r²SCAN run on hexagonal AlMgLa (space group P-62m, no. 189) (remark: metallic, and in good metals electrons carry most of the heat) finished: Pugh's ratio B/G = 1.41, longitudinal sound velocity vL = 4.93 km/s, transverse elastic wave velocity vt = 2.98 km/s, mean acoustic wave velocity = 3.29 km/s, Debye temperature θD = 327 K, κ_min = 0.68 W/m-K
r2SCAN shifted to the HSE06 gap run on ZnSc2GeO6 (space group R3) finished: refractive index extrapolated to infinite wavelength = 1.98, electronic contribution to the dielectric constant = 3.92, n(589 nm) = 2.01, long-wavelength birefringence = 0.039, birefringence at a wavelength of 589 nm = 0.041, Abbe number = 41
r²SCAN run on orthorhombic CoTaB (space group Pmmn, no. 59) finished: ΔHf = -0.60 eV per atom
r2SCAN+U run on monoclinic Tl2Cu(SeO4)2·6H2O (space group P2_1/c, no. 14) finished: saturation magnetisation μ_0M_s = 0.033 T
r²SCAN run on cubic Zn6Mg22Sr (space group Fm-3m, no. 225) finished: imaginary part of the interband dielectric function at 0.5 eV = 120, imaginary part of the interband dielectric function at 0.75 eV = 71, imaginary part of the interband dielectric function at 1 eV = 58, imaginary part of the interband dielectric function at 1.25 eV = 33, imaginary part of the interband dielectric function at 1.5 eV = 26, imaginary part of the interband dielectric function at 2 eV = 16
r²SCAN run on Cu8ZnIn3 (space group R3m) finished: Cu 3d contribution to N(EF) in states per eV per Cu atom = 0.11, Zn 3d contribution to N(EF) in states per eV per Zn atom = 0.008, In 5s contribution to N(EF) in states per eV per In atom = 0.069, In 5p contribution to N(EF) in states per eV per In atom = 0.50
r²SCAN run on monoclinic RhGe13Si17P (space group Pm, no. 6) finished: Rh 4d contribution to N(EF) in states per eV per Rh atom = 0.36, Ge 4s contribution to N(EF) in states per eV per Ge atom = 0.003, Ge 4p contribution to N(EF) in states per eV per Ge atom = 0.013, Si 3p contribution to N(EF) in states per eV per Si atom = 0.023, P 3p contribution to N(EF) in states per eV per P atom = 0.33
HSE06 run on tetragonal Sr2SeS (space group P4/mmm, no. 123) finished: calculated Eg^dir = 3.22 eV, calculated Eg^SOC = 3.12 eV
r²SCAN run on V2NiPd8 (space group C2/m) finished: electronic DOS at the Fermi energy = 0.67 per eV per atom
r2SCAN shifted to the HSE06 gap run on cubic AlNaFr2H6 (space group Fm-3m, no. 225) finished: refractive index extrapolated to infinite wavelength = 1.89, electronic contribution to the dielectric constant = 3.58, n(589 nm) = 1.95, Abbe number = 22, direct-transition absorption onset at α = 1 × 10⁴ cm⁻¹ = 4.28 eV, calculated absorption onset relative to the band gap = 1.41 eV
r²SCAN run on orthorhombic NiCuS2 (space group Cmc2_1, no. 36) finished: abs(CQ) for Ni = 6.32 MHz, highest-frequency Ni NQR line = 3.32 MHz
r2SCAN+rVV10 run on triclinic C9H11N3O2S (space group P-1, no. 2) finished: electron effective mass along an axis tilted 22 degrees from [111] = 1.9 m_e, electron effective mass along an axis tilted 33 degrees from [10−1] = 9.6 m_e, effective mass of electrons (22° from the normal to the a–c plane) = 45 m_e
r²SCAN run on Rh2In2Ga (space group Immm) finished: imaginary part of the interband dielectric function at 3 eV = 9.8, imaginary part of the interband dielectric function at 5 eV = 12
r²SCAN run on tetragonal AgIrY2C (space group P4/mmm, no. 123) finished: yttrium 4d occupation number per atom = 2.1, EF-referenced center of mass of the occupied Y 4d partial DOS = -2.65 eV, iridium 5d occupation number per atom = 7.5, EF-referenced center of mass of the occupied Ir 5d partial DOS = -3.34 eV, silver 4d occupation number per atom = 9.8, EF-referenced center of mass of the occupied Ag 4d partial DOS = -5.14 eV
r2SCAN+rVV10 run on triclinic C13H10Cl2O3 (space group P-1, no. 2) finished: average Bader charge of C = 0.20 e, average Bader charge of H = 0.14 e, average Bader charge of O = -1.17 e, average Bader charge of Cl = -0.25 e
r2SCAN shifted to the HSE06 gap run on PrLuO3 (space group Pnma) finished: refractive index extrapolated to infinite wavelength = 2.01, electronic contribution to the dielectric constant = 4.03, n(589 nm) = 2.04, long-wavelength birefringence = 0.058, birefringence at a wavelength of 589 nm = 0.063, Abbe number = 43
r²SCAN run on cubic Np3AgTl4O12 (space group Im-3m, no. 229) finished: dNN(Np–O) = 1.87 Å, dNN(Ag–O) = 2.46 Å, dNN(Tl–O) = 3.06 Å
r2SCAN+U run on triclinic TiV3Sb2P6O24 (space group P1, no. 1) finished: logarithmic derivative of the magnetic moment with respect to volume = 0.05, bulk modulus = 76.0 GPa
r²SCAN run on Rh14CuZn (space group P4/mmm) finished: Rh 4d contribution to N(EF) in states per eV per Rh atom = 1.43, Cu 3d contribution to N(EF) in states per eV per Cu atom = 0.85, Zn 3d contribution to N(EF) in states per eV per Zn atom = 0.033
r²SCAN run on orthorhombic RhCa3As2 (space group Pnma, no. 62) finished: average Bader charge of Ca = 1.38 e, average Bader charge of Rh = -0.98 e, average Bader charge of As = -1.57 e
r²SCAN run on tetragonal Rh3NiY2Ge4 (space group P-4m2, no. 115) finished: Y 4d contribution to N(EF) in states per eV per Y atom = 0.72, Ni 3d contribution to N(EF) in states per eV per Ni atom = 0.56, Rh 4d contribution to N(EF) in states per eV per Rh atom = 0.50, Ge 4s contribution to N(EF) in states per eV per Ge atom = 0.037, Ge 4p contribution to N(EF) in states per eV per Ge atom = 0.37
r2SCAN+rVV10 run on TaNb5Te12 (space group C2/m) finished: average Bader volume of Ta = 15.7 Å³, average Bader volume of Nb = 15.5 Å³, average Bader volume of Te = 33.4 Å³
r²SCAN run on monoclinic GaInAu3Sb (space group P2_1/m, no. 11) finished: product of resistivity and electron mean free path along the least favourable axis = 20.4 ×10⁻¹⁶ Ω m²
r²SCAN run on SrPdCuSi2 (space group I-4m2) finished: dNN(Cu–Si) = 2.46 Å, dNN(Pd–Si) = 2.46 Å, dNN(Sr–Si) = 3.25 Å
r²SCAN run on monoclinic GaCoZr3 (space group C2/m, no. 12) finished: magnetization M = 0.00 Bohr magnetons per atom
r²SCAN run on orthorhombic Zn10Ag2Sc (space group Fmmm, no. 69) finished: imaginary part of the interband dielectric function at 3 eV = 19, imaginary part of the interband dielectric function at 5 eV = 3.8
r²SCAN run on Ti9C2N4 (space group P-3c1) finished: ΔHf = -1.34 eV per atom
r²SCAN run on orthorhombic K3LaB2O6 (space group Pnnm, no. 58) finished: me* = 0.57 m_e
r²SCAN run on MnNi6Ga5 (space group Cmmm) finished: electronic DOS at the Fermi energy = 0.44 per eV per atom
r2SCAN shifted to the HSE06 gap run on monoclinic PuTh2Ca3N6 (space group C2/m, no. 12) finished: refractive index extrapolated to infinite wavelength = 2.62, electronic contribution to the dielectric constant = 6.85, n(589 nm) = 3.08, long-wavelength birefringence = 0.275, birefringence at a wavelength of 589 nm = 0.666, direct-transition absorption onset at α = 1 × 10⁴ cm⁻¹ = 1.97 eV
r²SCAN run on tetragonal AuMg2SrGe (space group I4mm, no. 107) finished: unscreened intraband plasma energy = 4.62 eV, unscreened plasma energy (minimum over polarisation directions) = 3.90 eV, lowest plasmon frequency = 11.48 eV, αs (opaque sample) = 47 %, fraction of daylight transmitted by a 10-nm-thick film = 21 %, energy width ΔE of the hyperbolic window = 0.00 eV
r²SCAN run on CaNbSbO6 (space group P-31c) finished: oxygen 2p occupation number per atom = 5.0, O 2p-band center vs. VBM (occupied states) = -1.77 eV